Computed values

AlBAs₂ [No. 115] by DFT-PBEsol (remark: without LO-TO splitting) -> highest zone-center phonon 604 cm-1